Calculated properties

ThBe$_{2}$C$_{2}$ in #70; GGA-PBE; crystallographic density D$_{x}$ 8.56 g/cm^3; atomization energy per atom 6.02 eV/atom; DOS at E$_{F}$ 0.13 per eV per atom
YFeSi in P4/nmm; r²SCAN; crystallographic density D$_{x}$ 5.23 g/cm^3; signed distance to the hull of all other phases (positive above) 55 meV atom⁻¹; DOS at E$_{F}$ 0.69 per eV per atom
BeBO$_{2}$F in #187; r²SCAN; crystallographic density D$_{x}$ 2.56 g/cm^3; signed distance to the hull of all other phases (positive above) 92 meV atom⁻¹; atomization energy per atom 6.17 eV/atom
Y3BiThSe5 in Cmmm; r2SCAN+rVV10; crystallographic density D$_{x}$ 5.90 g/cm^3; signed distance to the hull of all other phases (positive above) 294 meV atom⁻¹; atomization energy per atom 5.19 eV/atom
GdPtCuZn$_{3}$ in #160; r2SCAN+rVV10; crystallographic density D$_{x}$ 11.15 g/cm^3; atomization energy per atom 3.82 eV/atom
RbLuS$_{2}$ in #194; r2SCAN+rVV10; crystallographic density D$_{x}$ 5.25 g/cm^3; signed distance to the hull of all other phases (positive above) -209 meV atom⁻¹; atomization energy per atom 5.02 eV/atom
KPt3IrO8 in R-3m; r²SCAN; crystallographic density D$_{x}$ 7.37 g/cm^3; signed distance to the hull of all other phases (positive above) 24 meV atom⁻¹; atomization energy per atom 4.49 eV/atom
YTa2B2C in I4/mmm; r²SCAN; crystallographic density D$_{x}$ 9.37 g/cm^3; atomization energy per atom 6.92 eV/atom; DOS at E$_{F}$ 0.38 per eV per atom
LiGa in #194; r²SCAN; crystallographic density D$_{x}$ 3.77 g/cm^3; atomization energy per atom 2.55 eV/atom; DOS at E$_{F}$ 0.101 per eV per atom
NH$_{4}$Br$_{2}$ in #107; r2SCAN+rVV10; crystallographic density D$_{x}$ 2.55 g/cm^3; signed distance to the hull of all other phases (positive above) 33 meV atom⁻¹; atomization energy per atom 2.92 eV/atom
La$_{9}$Ni$_{2}$Te$_{8}$ in #164, non-spin-polarized; r²SCAN; crystallographic density D$_{x}$ 6.54 g/cm^3; atomization energy per atom 4.86 eV/atom; DOS at E$_{F}$ 0.67 per eV per atom
Lu$_{2}$U$_{3}$O$_{10}$ in #12; r²SCAN; crystallographic density D$_{x}$ 10.77 g/cm^3; atomization energy per atom 7.29 eV/atom; DOS at E$_{F}$ 0.30 per eV per atom
LaMnFeSi$_{2}$ in #119; r²SCAN; crystallographic density D$_{x}$ 5.80 g/cm^3; atomization energy per atom 4.77 eV/atom
GeBrCl in #36; rev-vdW-DF2; crystallographic density D$_{x}$ 3.66 g/cm^3
C$_{3}$N$_{3}$Cl$_{3}$ in #15; r2SCAN+D4; crystallographic density D$_{x}$ 1.99 g/cm^3; signed distance to the hull of all other phases (positive above) 102 meV atom⁻¹
ThCCl in #12; r2SCAN+rVV10; crystallographic density D$_{x}$ 7.14 g/cm^3; signed distance to the hull of all other phases (positive above) -74 meV atom⁻¹; atomization energy per atom 6.61 eV/atom; DOS at E$_{F}$ 0.37 per eV per atom